compound, symmetry, measured, functional, remark, result
SrCu3Mn4O12, "Im-3, #204", -, HSE06, the magnetic order is undecided, highest magnetic moment on any atom 2.60 μ_B; saturation magnetisation μ_0M_s 0.56 T; energy change from FM to the most stable non-FM ordering -65 meV per magnetic atom
C36 ZrFe2, -, "ZrFe2 (C15, Fd-3m): saturation moment per atom = 1.07 μB (4.2 K); ZrFe2 (MgCu2 type, Fd-3m): ordered moment = 1.56 μB (for Fe)", r2SCAN, -, highest magnetic moment on any atom 2.60 μ_B; saturation magnetisation μ_0M_s 0.94 T; magnitude of the spin polarization at the Fermi level 10 %; energy change from FM to the most stable non-FM ordering 67 meV per magnetic atom
Cu2FeO2(BO3) ludwigite, -, -, r2SCAN+U, -, highest magnetic moment on any atom 4.00 μ_B; saturation magnetisation μ_0M_s 0.00 T; energy change from FM to the most stable non-FM ordering -40 meV per magnetic atom
SnVO4, "Cmmm, #65", -, HSE06, -, highest magnetic moment on any atom 0.81 μ_B; saturation magnetisation μ_0M_s 0.18 T; energy change from FM to the most stable non-FM ordering 0.0 meV per magnetic atom
VOF2, "I4cm, #108", -, HSE06, -, highest magnetic moment on any atom 0.72 μ_B; saturation magnetisation μ_0M_s 0.00 T; energy change from FM to the most stable non-FM ordering -11 meV per magnetic atom
Zn4MnSe4S, "Imm2, #44", -, r2SCAN, -, highest magnetic moment on any atom 4.19 μ_B; saturation magnetisation μ_0M_s 0.00 T; energy change from FM to the most stable non-FM ordering -49 meV per magnetic atom
Mg3NiO4, Pm-3m, -, r2SCANh, -, highest magnetic moment on any atom 1.64 μ_B; saturation magnetisation μ_0M_s 0.00 T; energy change from FM to the most stable non-FM ordering -154 meV per magnetic atom
Fe5B6, "Cmmm, #65", -, r2SCAN, -, highest magnetic moment on any atom 1.90 μ_B; saturation magnetisation μ_0M_s 1.22 T; magnitude of the spin polarization at the Fermi level 45 %; energy change from FM to the most stable non-FM ordering 7 meV per magnetic atom
MnCo3Si4, "R3, #146", -, r2SCAN, -, highest magnetic moment on any atom 0.61 μ_B; saturation magnetisation μ_0M_s 0.27 T; magnitude of the spin polarization at the Fermi level 41 %; energy change from FM to the most stable non-FM ordering 26 meV per magnetic atom
FeN, "F-43m, #216", -, r2SCAN, -, highest magnetic moment on any atom 3.18 μ_B; saturation magnetisation μ_0M_s 0.00 T; energy change from FM to the most stable non-FM ordering -261 meV per magnetic atom
Bi2FeGaO6, "P1, #1", -, r2SCAN, -, highest magnetic moment on any atom 3.65 μ_B; saturation magnetisation μ_0M_s 0.00 T; energy change from FM to the most stable non-FM ordering -105 meV per magnetic atom
Ba4FeNbO8, "P21/c, #14", -, HSE06, the magnetic order is undecided, highest magnetic moment on any atom 3.72 μ_B; saturation magnetisation μ_0M_s 0.00 T; energy change from FM to the most stable non-FM ordering 0.0 meV per magnetic atom
La3Al2Ge2, Immm, -, r2SCAN, -, highest magnetic moment on any atom 0.20 μ_B; saturation magnetisation μ_0M_s 0.00 T; magnitude of the spin polarization at the Fermi level 0.00 %; energy change from FM to the most stable non-FM ordering -5 meV per magnetic atom
La2O, "R-3m, #166", -, r2SCAN, -, highest magnetic moment on any atom 0.06 μ_B; saturation magnetisation μ_0M_s 0.00 T; magnitude of the spin polarization at the Fermi level 0.00 %
La3Ni4Ga4, "I-43m, #217", -, r2SCAN, -, highest magnetic moment on any atom 0.25 μ_B; saturation magnetisation μ_0M_s 0.07 T; magnitude of the spin polarization at the Fermi level 66 %; energy change from FM to the most stable non-FM ordering 7 meV per magnetic atom
NaYMnWO6, "P21, #4", -, r2SCAN, -, highest magnetic moment on any atom 4.06 μ_B; saturation magnetisation μ_0M_s 0.00 T; energy change from FM to the most stable non-FM ordering -13 meV per magnetic atom